Simulation summary

orthorhombic Ir₅Rh (space group Pmm2, #25) was studied in MACE-MPA-0 (machine-learned potential), where its enthalpy of formation equals 0.1 eV atom⁻¹.

Cu2InAlO5 (space group P63/mmc) was studied in MACE-MPA-0 (machine-learned potential), where its enthalpy of formation equals -1.5 eV atom⁻¹.

tetragonal HfZr₂TiO₈ (space group P-4m2, #115) was studied in PBEsol (remark: doubtful: it includes the strain energy of another functional's geometry), where its enthalpy of formation equals -3.4 eV atom⁻¹.

rhombohedral CuAgBr₂ (space group R3m, #160) was studied in PBEsol, where its enthalpy of formation equals -0.3 eV atom⁻¹.

Within PBE, Cd2Hg3Zn3S8 (space group P3m1) is found to have an enthalpy of formation of -0.5 eV atom⁻¹.

Within SCAN, orthorhombic PdPtSn₂ (space group Pmn2₁, #31) (remark: doubtful: it includes the strain energy of another functional's geometry) is found to have an enthalpy of formation of -0.6 eV atom⁻¹.

Within PBEsol, tetragonal KTaO₂S (space group P4mm, #99) is found to have an enthalpy of formation of -2.2 eV atom⁻¹.

monoclinic Zr₃TiSiAl₃ (space group Pm, #6) was studied in PET-OMat-S (machine-learned potential), where its enthalpy of formation equals -0.4 eV atom⁻¹.

tetragonal Fe₄Co₃Pt (space group P4/mmm, #123) was studied in revPBE (remark: doubtful: it includes the strain energy of another functional's geometry), where its enthalpy of formation equals -0.1 eV atom⁻¹.

cubic Tm₄MgHgS₈ (space group F-43m, #216) was studied in LDA, where its enthalpy of formation equals -1.6 eV atom⁻¹.

Within PBEsol, PtBi2 (space group P-3m1) (started as C2/m) is found to have an enthalpy of formation of -0.2 eV atom⁻¹.

trigonal Y₃ScO₆ (space group P3m1, #156) was studied in PBE, where its enthalpy of formation equals -3.6 eV atom⁻¹.